Calculations on Sr5Ge2N6 (C2/c) with r2SCAN meta-GGA yield a CBM effective mass of 0.31 m_0.
Calculations on Rb2PbGeCl6 (P1) with r2SCAN shifted to the HSE06 gap + SOC yield a calculated absorption threshold measured from the band-gap energy of 0.29 eV, a direct absorption edge (α = 10 μm⁻¹) of 2.76 eV, a direct optical absorption coefficient α at λ = 589 nm of 2.0 per μm and a η_max of an ideal 0.5 μm thick solar cell (direct transitions only) of 19.4 %.
With r2SCAN meta-GGA, we obtain for Na6PbO5 (I4mm) a Pb 6s electron count per atom (filled states) of 1.1, a centre of gravity of the occupied Pb 6s states with respect to the top of the valence band of -6.47 eV, a Pb 6p electron count per atom (filled states) of 1.0, a centre of gravity of the occupied Pb 6p states with respect to the top of the valence band of -2.46 eV, an O 2p electron count per atom (filled states) of 5.2 and a centre of gravity of the occupied O 2p states with respect to the top of the valence band of -1.07 eV.
With r2SCAN+rVV10, we obtain for K3Er2YS6 (C2/m) a Bader partial charge averaged over K sites of 0.80 e, a Bader partial charge averaged over Er sites of 1.98 e, a Bader partial charge averaged over Y sites of 2.04 e and a Bader partial charge averaged over S sites of -1.40 e.
With r2SCAN meta-GGA, we obtain for CaFe4As3 (Pnma) an interband contribution to ε_2 at 0.5 eV of 41, an interband contribution to ε_2 at 0.75 eV of 35, an interband contribution to ε_2 at 1 eV of 29, an interband contribution to ε_2 at 1.25 eV of 26, an interband contribution to ε_2 at 1.5 eV of 22 and an interband contribution to ε_2 at 2 eV of 14.
Calculations on ScCoIn (Pnma) with r2SCAN meta-GGA yield a second-order elastic constant C11 of 147 GPa, a second-order elastic constant C12 of 69.0 GPa, a second-order elastic constant C13 of 40.5 GPa, a second-order elastic constant C22 of 107 GPa, a second-order elastic constant C23 of 78.3 GPa and a second-order elastic constant C33 of 170 GPa.
With r2SCAN meta-GGA, we obtain for Ir2GeSb (Pmc21) a L* value of 76, an a* value of -1, a CIELAB b* of 1 and a C* value in CIELAB color space of 2.
Calculations on SrZnAsBr (R-3m) with HSE06 hybrid DFT yield a calculated E_g (direct) of 1.35 eV and a calculated band gap including spin-orbit coupling of 1.26 eV.